Simulation summary

With r2SCAN meta-GGA, we obtain for PtAu2Sn2Bi2 (space group C2/m) a width of the photon-energy range with hyperbolic dispersion of 0.00 eV and an average interband contribution to Im(ε) in the 800–2500 nm range of 66.
Calculations on Mn31Si12 (space group P321) with r2SCAN meta-GGA yield a saturation magnetization of 0.050 T and a degree of spin polarisation at the Fermi energy of 4 %.
Calculations on Ca6AgSi2 (space group Immm) with r2SCAN meta-GGA yield a nearest-neighbour Si–Si distance of 2.41 angstrom, a minimum Ca–Si interatomic distance of 2.99 angstrom and a minimum Ca–Ag interatomic distance of 3.27 angstrom.
Calculations on CeCoGa5 (space group P4/mmm) with r2SCAN meta-GGA yield a Ce 5d PDOS per atom integrated over occupied states of 2.8, an occupied Ce 5d band center relative to the Fermi level of -2.87 eV, a Ce 4f PDOS per atom integrated over occupied states of 1.1, an occupied Ce 4f band center relative to the Fermi level of -0.47 eV, a Co 3d PDOS per atom integrated over occupied states of 8.0 and an occupied Co 3d band center relative to the Fermi level of -1.69 eV.
Calculations on Y4RuCd (space group F-43m) with r2SCAN meta-GGA yield an average atomic basin volume of yttrium from Bader analysis of 21.5 Å³, an average atomic basin volume of ruthenium from Bader analysis of 36.3 Å³ and an average atomic basin volume of cadmium from Bader analysis of 34.8 Å³.
Calculations on FeCo2GaN (space group P4/mmm) with r2SCAN meta-GGA yield a R at λ = 450 nm of 42 %, a R at λ = 550 nm of 50 %, a R at λ = 633 nm of 48 % and a R at λ = 650 nm of 49 %.
Calculations on hexagonal RbMgF3 (space group P63/mmc) with HSE06 hybrid DFT yield a calculated band gap Eg of 9.30 eV.
With r²SCAN+rVV10, we obtain for C11H14N2O4S (space group P21) a me* of 6.00 m_e.
With r2SCAN meta-GGA, we obtain for Fe2GaAl (space group I4/mmm) an Al 3p PDOS per atom integrated over occupied states of 2.4 and an occupied Al 3p band center relative to the Fermi level of -4.29 eV.
With r2SCAN meta-GGA, we obtain for La3W2N6 (space group I4/mmm) a plasma frequency of 3.36 eV, a r.m.s. Fermi speed of 4.15 ×10⁵ m/s, a bulk resistivity × electron mean free path of 20.7 ×10⁻¹⁶ Ω m², a minimum unscreened plasma frequency of 1.18 eV, a plasma frequency along the direction where it is highest of 4.03 eV and an electrical resistivity times electron mean free path (ρ·λ) for transport along the best axis of 14.8 ×10⁻¹⁶ Ω m².
With r2SCAN meta-GGA, we obtain for YFe4Al8 (space group I4/mmm) a mean atoms-in-molecules (AIM) charge on Y of 1.55 e, a mean atoms-in-molecules (AIM) charge on Fe of -1.93 e and a mean atoms-in-molecules (AIM) charge on Al of 0.77 e.
Calculations on InUCl5 (space group C2/c) with r²SCAN+U yield a formation energy of -1.75 eV atom⁻¹.
Calculations on La3BiTe6 (space group Cmc21) with r²SCAN+rVV10 yield a mean atoms-in-molecules (AIM) charge on La of 1.73 e, a mean atoms-in-molecules (AIM) charge on Bi of 0.76 e and a mean atoms-in-molecules (AIM) charge on Te of -0.99 e.
With r²SCAN+rVV10, we obtain for Na2InPaTe4 (space group P2/m) a ρλ product along the least favorable axis of 714 ×10⁻¹⁶ Ω m².
With r2SCAN meta-GGA, we obtain for Ca2Cu3Ge (space group P63/mmc) a formation energy of -0.28 eV atom⁻¹.
Calculations on Sc2PdIn8 (space group P4/mmm) with r2SCAN meta-GGA (remark: metallic, and in good metals electrons carry most of the heat) yield a ratio of bulk to shear moduli (K/G) of 2.81, a vl of 3.73 km/s, a shear wave velocity of 1.83 km/s, an average speed of sound of 2.06 km/s, a TD of 218 K and a κL,min of 0.52 W m-1 K-1.
With r²SCAN+rVV10 shifted to the HSE06 gap, we obtain for alpha-SeO2 an E_onset (direct absorption, α = 1/μm) of 5.34 eV, a calculated absorption onset energy minus bandgap of 0.28 eV, an E_onset (direct absorption, α = 10/μm) of 5.49 eV, a linear absorption coefficient (direct transitions, 589 nm) of 0.00 per μm and a η_max of an ideal 0.5 μm thick solar cell (direct transitions only) of 0.0 %.
Calculations on SrRu2Sb2 (space group I4/mmm) with r2SCAN meta-GGA yield a formation energy of -0.51 eV atom⁻¹.
With r²SCAN+rVV10, we obtain for Tl2Ba3I8 (space group C2/m) a hull distance of 107 meV atom⁻¹, a cohesive energy per atom of 3.34 eV atom⁻¹, a theoretical density of 4.62 g/cm3 and a formation energy with SOC of -1.529 eV atom⁻¹.
With r²SCAN+rVV10, we obtain for C14H11NO (space group P21) an oxygen electric field gradient (Vzz) of 13.9 ×10²¹ V/m², an O quadrupolar asymmetry parameter ηQ of 0.42, a magnitude of CQ(O) of 8.63 MHz, a max. NQR freq. (O) of 2.51 MHz, a nitrogen electric field gradient (Vzz) of -4.14 ×10²¹ V/m² and a N quadrupolar asymmetry parameter ηQ of 0.67.
With r²SCAN shifted to the HSE06 gap + spin-orbit coupling, we obtain for BiTiNbO6 (space group P1) a static index of refraction (electronic only) of 2.30, an ε∞ of 5.29, a n(589 nm) of 2.40, a Δn(λ → ∞) of 0.079, a refractive-index anisotropy at 589 nm of 0.088 and a νd of 18.
Calculations on KCu3Se2 (space group C2/m) with r²SCAN + spin-orbit coupling yield a valence-band spin-splitting energy of 0.00 meV, a linear spin-splitting coefficient for holes of 0.00 eV Å, a spin-splitting energy ΔE (CB) of 0.00 meV and a CB spin-splitting coefficient α of 0.00 eV Å.
With r²SCAN shifted to the HSE06 gap, we obtain for alpha-quartz-type GaAsO4 (space group P3121) an ordinary refractive index at 589 nm of 1.69 and a c-axis refractive index at 589 nm of 1.71.
Calculations on CaRu2GeN (space group Cmcm) with r2SCAN meta-GGA yield a lightness in the CIE L*a*b* color space of 78, an a* of 0.00, a color parameter b* of 3 and a colour coordinate C* (CIELAB) of 3.
Calculations on TaFe3Ni12 (space group P4/mmm) with r2SCAN meta-GGA yield a maximum spin moment within an atomic sphere of 3.27 μ_B.
With r²SCAN+rVV10, we obtain for C16H24Cu3N2O22 (space group P-1) a minimum H–O interatomic distance of 0.97 angstrom, a minimum H–C interatomic distance of 1.08 angstrom, a minimum N–O interatomic distance of 1.23 angstrom, a minimum C–O interatomic distance of 1.25 angstrom, a nearest-neighbour C–C distance of 1.38 angstrom and a minimum Cu–O interatomic distance of 1.91 angstrom.
Calculations on YZrCu (space group Cmcm) with r2SCAN meta-GGA yield a copper electric field gradient (Vzz) of 5.86 ×10²¹ V/m², a Cu quadrupolar asymmetry parameter ηQ of 0.25, a magnitude of CQ(Cu) of 31.2 MHz and a max. NQR freq. (Cu) of 15.7 MHz.
With r2SCAN meta-GGA, we obtain for BaOs4Sb12 (space group Im-3) an average atomic basin volume of barium from Bader analysis of 25.2 Å³, an average atomic basin volume of osmium from Bader analysis of 22.0 Å³ and an average atomic basin volume of antimony from Bader analysis of 25.2 Å³.
Calculations on HfAgB (space group P-3m1) with r2SCAN meta-GGA yield a width of the photon-energy range with hyperbolic dispersion of 0.00 eV and an average interband contribution to Im(ε) in the 800–2500 nm range of 57.
Calculations on kaliochalcite (KCu2H3S2O10) with r²SCAN+U yield a critical temperature for antiferromagnetic order of 4.2 K, a mean-field transition temperature TMF of 6.1 K, a paramagnetic Curie temperature θp of -2.4 K, a spin-wave bandwidth of 4.1 meV, a spin-wave velocity along the fastest direction of 1.3 km/s and a lowest magnon velocity of 0.69 km/s.
Calculations on IrAsS (space group Pmn21) with r2SCAN meta-GGA yield a mean atoms-in-molecules (AIM) charge on Ir of 0.11 e, a mean atoms-in-molecules (AIM) charge on As of 0.39 e and a mean atoms-in-molecules (AIM) charge on S of -0.50 e.
Calculations on Y2CoSb (space group P21/m) with r2SCAN meta-GGA yield a PDOS(EF) of yttrium 4d orbitals per eV per atom of Y of 0.66, a PDOS(EF) of cobalt 3d orbitals per eV per atom of Co of 0.61, a PDOS(EF) of antimony 5s orbitals per eV per atom of Sb of 0.015 and a PDOS(EF) of antimony 5p orbitals per eV per atom of Sb of 0.099.